First-principles data

[PET-OMAD-S (machine-learned potential)] Pt3PdGe4 [Pm], under uniaxial strain of +1% in the [010] direction: atomic volume = 16.1 Å^3/atom
[DFT-LDA] InBNAs [R3m]: atomic volume = 14.5 Å^3/atom